Calculated properties

[r²SCAN on HSE06 geometries] disilicon dinitride oxide (#36), vacancy on the O sublattice, charge -1, spin 1/2, about C1 symmetry, nucleus: Si with 1 O at 1.64 Å and 3 N at 1.72 to 1.74 Å, 3.18 Å from the atom with the most spin: Voronoi atomic spin population ρ = 0.014 electrons
[ωB97M-V//ωB97X-D3(BJ)] dipolar dissociation (DD) channel e⁻ + WClBr3 → Br⁻ + [WClBr2]⁺ + e⁻ (gas phase) (remark: not checked against measurements; a ground state's spin is unsure): minimum energy thermochemically required for the reaction at 0 K = 8.05 eV
[r²SCAN+rVV10] N2 adsorbed on a bare Si0.5Ge0.5(100) slab, p(2×2), dimers buckled, associative (non-dissociative) adsorption at 0.82 nm⁻² (remark: one random arrangement of the alloy): net Bader charge of the adsorbate = -0.32 e, adsorbate-induced shift of the vacuum level = -0.16 eV
[r²SCAN-D4//ωB97X-D3(BJ)] the gas-phase dissociative electron attachment e⁻ + RuH3 → RuH2 + H⁻ (remark: not checked against measurements): minimum energy thermochemically required for the reaction at 0 K = 1.95 eV
[r²SCAN] tetragonal (P42/nmc) phase of HfO2 doped with Er on 6.25% of cation sites, with 1.56% of the O sites vacant for charge compensation, in-plane lattice fixed to the polar phase's (001) plane at 0% biaxial strain, most stable orientation of this phase, one Hf30Er2O63 special quasirandom structure (remark: not checked against measurements; the tetragonal cell is distorted, and is tetragonal only on average): tr(ε∞)/3 = 4.63
[LDA] P6_3mc BeO, stress-free, single domain (remark: not checked against measurements): e33 = 0.45 C/m2, e31 = -0.26 C/m2, e15 = -0.11 C/m2, e31,f = -0.35 C/m2
[r²SCAN on r²SCAN+rVV10 geometries] slab model of the orthorhombic Pca21 HfO2 (111) surface (free-standing, 8 cation layers), polar along c, added OH⁻/H⁺ ion pairs at 1 per 45 Å² cell, anion on the positive face and cation on the negative (remark: not checked against measurements): surface energy γ (mean of both faces, relative to the crystal and free H2O at 0 K) = 1.06 J m-2, excess energy over the bulk monoclinic (P21/c) polymorph and free H2O molecules at 0 K = 247.5 meV per cation, parent-crystal ΔE vs. bulk monoclinic (P21/c) = 61.7 meV per cation, ΔE per surface charge pair added by H2O uptake, vs. the bare slab (negative if favorable) = -3.082 eV
[HSE06 on r²SCAN+rVV10 geometries] polar orthorhombic (Pca21) Hf0.5Zr0.5O2 with Zn on 3.12% of the cation sites and compensating vacancies on 1.56% of the O sites, (001) film at +2% biaxial strain, one quasi-random Zr16Hf15ZnO63 cell (remark: not checked against measurements): calculated band gap Eg (counting any defect levels) = 5.08 eV
[DD-PBE0 on HSE06 geometries] diamond cubic silicon, C interstitial next to substitutional Al, charge 0, spin 1/2, about C2v symmetry, nucleus: Si with 4 Si at 2.36 to 2.37 Å, 4.95 Å from the atom with the most spin, mean of 4 alike: Voronoi atomic spin population ρ = 0.002 electrons
[GGA-PBEsol] interstitial F at the coincidence interface of B20 CoSi(001) with Ta-terminated WC-type TaN(0001), 1 solute per 1.54 nm², 8:21 surface unit cell match, twist angle 0°, TaN strain -0.5% and -1.5% (remark: not checked against measurements; an idealized interface, with no sites tried inside the TaN; the interface was relaxed in a higher electronic state): E_seg at the most stable site, relative to a bulk CoSi interstitial site (negative = bound) = -4.29 eV
[HSE06 on r²SCAN geometries] amorphous phase of In-Ga-Zn-O with 5:1:6 cation stoichiometry, Zn atom (bonded to 4 O at 1.88 to 2.04 Å), defect-free quenched configuration #1 (remark: such values missed their lab check; a learned potential made the glass; the sign means little, as η is near 1): ⁶⁷Zn quadrupole coupling constant (C_Q) = -20.6 MHz
[rev-vdW-DF2] A15 Nb3Al (Pm-3n) (remark: not checked against measurements): free energy of formation at 200 °C from harmonic phonons = -0.174 eV atom⁻¹, free energy of formation at 300 °C from harmonic phonons = -0.174 eV atom⁻¹, free energy of formation at 400 °C from harmonic phonons = -0.174 eV atom⁻¹
[r²SCAN+rVV10] bare tungsten(110), reaction Al(iBu)3 → C12H26Al* + H* (by C-H scission; Al(iBu)3 = triisobutylaluminium), 1.48 nm² of surface per supercell: net Bader charge of the reacting W atom at the TS = 0.23 e, net Bader charge of the reacting C atom at the TS = -0.89 e, net Bader charge of the reacting H atom at the TS = -0.26 e
[ωB97M-V/SMD//B3LYP-D4] the aqueous cleavage of the Ta-O bond of TaO(OH)2-OTaO(OH)2 (a cluster model of Ta2O5) by HCl, 3 further explicit waters, etchant at 1 mol/L, its parts already together, a path on which the metal first binds the new group (remark: this method missed its lab check; no saddle was found, so a constrained structure stands in for it; includes the metal's uptake of water; the metal may hold too few waters; forms with a further bridge, which can be much lower, were left out): electronic energy change from the isolated reactants to transition state 2 (Ta-O bond dissociation) = -115.5 kJ mol⁻¹
[r²SCAN+rVV10] pseudomorphic Cu on Co(0001), 3 monolayers: electron work function = 5.02 eV, shortest distance between the first layer and substrate Co atoms = 2.54 angstrom, Bader charge per atom in the first layer = -0.03 e, abs(ms) per atom in the topmost layer, Hirshfeld partitioning = 0.01 μB, d-band centre of the outermost atomic layer, referenced to the Fermi energy = -2.70 eV
[transition-state theory on rev-vdW-DF2//r²SCAN+rVV10] bare Ru(0001), reaction Ti(NMe2)4 → C8H23N4Ti* + H* (by C-H scission; Ti(NMe2)4 = tetrakis(dimethylamido)titanium) at a full inhibitor layer of bis(dimethylamino)dimethylsilane (bound by SiMe2(NMe2)2 → SiC6H17N2* + ½ H2; 1.9 per nm²), 1.57 nm² cell, gas at 10 Pa (remark: not checked against measurements; the inhibitors move aside, over an unknown barrier; with estimated vibrations): Arrhenius parameter Ea for the rate constant from the adsorbed state at 250 °C = 1.19 eV, base-10 logarithm of the unimolecular rate constant from the adsorbed state in s⁻¹ at 250 °C = -3.4, log10(k_−1/s⁻¹) for the reverse step at 250 °C = 9.2, log10 γ (γ = reaction probability per collision) at 250 °C = -18.1
[r²SCAN+rVV10] monoclinic (P21/c) HfO2 with Sn on 3.12% of the cation sites and uncompensated vacancies on 1.56% of the O sites, stress-free, one quasi-random Hf31SnO63 cell (remark: not checked against measurements): mean static relative permittivity at constant strain = 18.1, tr(ε∞)/3 = 4.70, lowest eigenvalue of the clamped static dielectric tensor = 14.9, intermediate principal clamped static permittivity ε^S = 19.0, largest principal static relative permittivity ε^S = 20.4
[PBE0-D3(BJ)/SMD//B3LYP-D4] aqueous cleavage of the B-N bond of B(OH)2-NHBH2 (a cluster model of boron nitride) by OH⁻, 3 additional explicit water molecules, 1 M etchant, associative mechanism (remark: this method missed its lab check; the change with temperature is unreliable): base-10 logarithm of the per-bond Eyring rate in s⁻¹ at 80 °C and an etchant concentration of 1 mol L⁻¹ = 0.4
[PBE0-D3(BJ)//ωB97X-D3(BJ)] dissociative (e,2e) ionization of gas-phase SeO(OH) to OH⁺ and neutral SeO (remark: not checked against measurements): minimum energy thermochemically required for the reaction at 0 K = 15.50 eV
[r²SCAN-D4//PBE0-D3(BJ)] the gas-phase reaction CoCp(cod) + NH3 → Co(NH2)(cod) + CpH, cod: 1,5-cyclooctadiene (remark: not checked against measurements; a ground state's spin is unsure): enthalpy of reaction at 298 K = 197.8 kJ mol⁻¹
[HSE] B20 ruthenium monosilicide, W interstitial (remark: this charge state isn't settled): distance between W and its nearest neighbor Si in the +2 charge state = 2.29 angstrom
[ωB97M-V//ωB97X-D3(BJ)] gaseous CH2=CF⁺, cation of: 1-fluorovinyl radical: 2S+1 (ground state) = 1
[TASK on r²SCAN geometries] F-43m 3C-SiC with Ga impurities filling 3.12% of the C sites (N_Ga = 1.5×10²¹ cm⁻³), without spin-orbit coupling, periodic arrangement of neutral dopant atoms, undoped bulk r2SCAN cell dimensions (remark: not checked against measurements; the valence band edge is ill-defined): calculated mean energy of the lowest majority-spin impurity band in the gap (above the valence band edge) = 0.63 eV, calculated bottom of the lowest majority-spin impurity band in the gap (above the valence band edge) = 0.43 eV, calculated top of the lowest majority-spin impurity band in the gap (above the valence band edge) = 1.12 eV, occupation of the lowest in-gap majority-spin impurity band = 100 %, share on Ga of the lowest majority-spin impurity band in the gap = 31 %, share on Ga's neighbors of the lowest majority-spin impurity band in the gap = 25 %
[r²SCAN] interstitial oxygen in amorphous indium gallium zinc oxide (In:Ga:Zn = 2:1:2), site whose relaxed q = 0 state is a peroxy group, bonds in Å: first O to Ga 2.05 and In 2.24, second O to Ga 1.91 and In 2.21 (remark: a learned potential made the glass; not checked against measurements, and a related check on crystals missed; a single hole may be bound too weakly; one site in one model): effective Hubbard correlation energy U of the defect = -0.03 eV
[HSE06 on r²SCAN+rVV10 geometries] layered hexagonal phase of Ga0.75Sc0.25N with an indium cation fraction of 2.08%, constrained to stay flat, fully relaxed, single Ga35Sc12InN48 SQS (remark: not checked against measurements): ΔE vs. wurtzite (B4) = 276.4 meV per formula unit
[transition-state theory on r²SCAN-D4//PBE0-D3(BJ)] the gas-phase reaction AlHMe2 + H2O → AlHMe(OH) + CH4 (remark: not checked against measurements; the reactants first form a complex; the barrier from the reactants' complex may be much higher): log10 of the pseudo-first-order rate constant in s⁻¹ at 100 Pa of co-reactant and 200 °C = 5.6, log10 of the pseudo-first-order rate constant in s⁻¹ at 100 Pa of co-reactant and 300 °C = 5.1, log10 of the pseudo-first-order rate constant in s⁻¹ at 100 Pa of co-reactant and 400 °C = 4.7
[r²SCAN] polar orthorhombic (Pca21) Hf0.5Zr0.5O2 with La on 6.25% of the cation sites and compensating vacancies on 1.56% of the O sites, clamped to the polar phase's (001) plane at -3% biaxial strain, in its own lowest orientation, one quasi-random Hf15Zr15La2O63 cell (remark: not checked against measurements): energy relative to the polar orthorhombic Pca2_1 film = -54.7 meV per formula unit
[PBE0-D3(BJ)] gaseous BMe2(nBu): μ = 0.06 D, HOMO energy level = -8.02 eV, calculated HOMO-LUMO energy gap = 7.80 eV, zero-point vibrational energy = 521.2 kJ mol⁻¹, molar entropy under standard conditions of pressure, 298 K = 420 J/(mol K), strongest infrared absorption peak, harmonic wavenumber = 1326 cm⁻¹
[PBEsol on rescaled r²SCAN geometries] rhodium aluminide (#221), O interstitial, most stable position, O coordination: 2 Al, O source: O2(g) (remark: not checked against measurements): dissolution energy neglecting zero-point vibrations = 0.35 eV, ZPE-corrected solution energy (ZPE from r2SCAN) = 0.38 eV
[r²SCAN+rVV10] wurtzite Al0.67Sc0.33N alloyed with B at 8.33% of the cation sites, (0001)-oriented film at -2% biaxial strain, single Al28Sc16B4N48 special quasirandom structure: mean atomic charge of Al from Bader analysis = 2.50 e, mean atomic charge of Sc from Bader analysis = 1.88 e, mean atomic charge of B from Bader analysis = 2.25 e, mean atomic charge of N from Bader analysis = -2.27 e
[rev-vdW-DF2//r²SCAN+rVV10] bare molybdenum(110), reaction MoO2Cl2 → MoO2Cl2* (between the inhibitors) at a full inhibitor layer of butanal (bound by butanal → C4H7O* + ½ H2; 5.9 per nm²), 1.54 nm² of surface per supercell (remark: not checked against measurements; other bonds change too): reaction energy to the adsorbed products, relative to the separated reactants = -1.13 eV
[LDA] wurtzite AlN alloyed with B at 8.33% of the cation sites, (0001) film, +2% biaxial strain, Al44B4N48 SQS cell, homogeneous polarization switching via the h-BN-like structure (remark: not checked against measurements): polarization switching barrier = 267.6 meV per formula unit, reaction energy of polarization switching, E_final − E_initial, without dopant rearrangement = 0.0 meV per formula unit